a C dangling bond (backed by three Si) near the interface of SiO2 on the polar faces of 4H-SiC (model 2), 1.0 Å into the 4H-SiC from interface 2, the C face, (000-1), of 4H-SiC against SiO2 by TASK (remark: one site in one model; one charge is only metastable; the same calculation in HSE06 failed its lab check) => E_t − E_v (+1/0), 4H-SiC -0.38 eV